compound & space group & case & method & remark & result \\
\hline
WPt2Cu & P4/mmm & -0.75% biaxial strain in the (100) plane & r2SCAN & - & lattice parameter c 7.384 Å; volumetric mass density 18.58 g/cm³; ⟨d$_{NN}$⟩ 2.677 Å; smallest first-neighbour distance of copper 2.659 Å; distance from Cu to its farthest first-shell neighbor 2.797 Å; strain along the (100) plane normal 0.611 % \\
trigonal InGa$_2$AsSb$_2$ & P3m1 & -1.5% biaxial strain parallel to (10$\bar{1}$0) & r2SCAN & - & lattice parameter c 10.51 Å; volumetric mass density 5.588 g/cm³; ⟨d$_{NN}$⟩ 2.605 Å; smallest first-neighbour distance of gallium 2.575 Å; distance from Ga to its farthest first-shell neighbor 2.649 Å; strain along the (10$\bar{1}$0) plane normal 1.111 % \\
rhombohedral Ru$_2$CoAl$_4$ & R$\bar{3}$m & ε_[11$\bar{2}$0] = -1%, uniaxial & r2SCAN & - & lattice parameter c 19.98 Å; volumetric mass density 6.224 g/cm³; ⟨d$_{NN}$⟩ 2.504 Å; smallest first-neighbour distance of cobalt 2.520 Å; distance from Co to its farthest first-shell neighbor 2.556 Å; avg. transverse strain ε$_T$ 0.311 % \\
B6P2AsSb3 & P3m1 & -1.6% biaxial strain in the (10-10) plane & r2SCAN & - & lattice parameter c 17.05 Å; volumetric mass density 5.315 g/cm³; ⟨d$_{NN}$⟩ 2.059 Å; smallest first-neighbour distance of boron 1.933 Å; distance from B to its farthest first-shell neighbor 2.263 Å; strain along the (10$\bar{1}$0) plane normal 0.470 % \\
trigonal RbHgScF$_6$ & P312 & ε_[11$\bar{2}$0] = -1.2%, uniaxial & r2SCAN & doubtful: two programs disagree under PBEsol & lattice parameter c 5.748 Å \\
rhombohedral Al$_5$As$_2$Sb$_3$ & R$\bar{3}$m & -2% biaxial strain parallel to (11$\bar{2}$0) & r2SCAN & - & lattice parameter c 48.81 Å; volumetric mass density 5.171 g/cm³; ⟨d$_{NN}$⟩ 2.672 Å; smallest first-neighbour distance of antimony 2.785 Å; distance from Sb to its farthest first-shell neighbor 2.889 Å; strain along the (11$\bar{2}$0) plane normal 2.022 % \\
trigonal Cd$_2$B & P$\bar{3}$m1 & - & r2SCAN & doubtful: two programs disagree under PBEsol & lattice parameter c 11.15 Å \\
tetragonal CaIr$_2$SiGe & I4mm & +2% biaxial strain parallel to (100) & r2SCAN & - & lattice parameter c 10.38 Å; volumetric mass density 9.831 g/cm³; ⟨d$_{NN}$⟩ 2.554 Å; smallest first-neighbour distance of silicon 2.356 Å; distance from Si to its farthest first-shell neighbor 2.641 Å; strain along the (100) plane normal -1.230 % \\